formula  space group  experiment  functional  computed energy gap [eV]
PuIn₂  Fd3̄m, cubic  -  DFT (PBEsol)  0.00
orthorhombic GeSe  -  band gap = 1.16 eV (orthorhombic)  mBJ  1.16